Calculations on trigonal Pb3Zn3(TeO6)(PO4)2 [#150] with r2SCAN yield a ΔEf of -1.83 eV/atom. With r2SCAN, we obtain for Nb7B6C3 [Cmmm] a ΔEf of -0.77 eV/atom.